First-principles data

Crystal	Space group	Case	Functional	Remark	Result
KGaAsH	P3m1, no. 156	-	HLE16	-	one-third of the trace of the high-frequency dielectric tensor 6.214; zero-frequency electronic refractive index (directional average) 2.493
ThOsH6	R-3m, no. 166	at 6 GPa	AK13	-	one-third of the trace of the high-frequency dielectric tensor 7.849; zero-frequency electronic refractive index (directional average) 2.802; refractive index difference ne − no 0.081
ordered Li3Sb0.75As0.25	Pm-3m, no. 221	-	DFT-PBEsol	doubtful	one-third of the trace of the high-frequency dielectric tensor 9.790; zero-frequency electronic refractive index (directional average) 3.129
Rb3InP2	Ibam, no. 72	on the lattice of K3InP2	DFT-PBEsol	doubtful	one-third of the trace of the high-frequency dielectric tensor 6.721; zero-frequency electronic refractive index (directional average) 2.593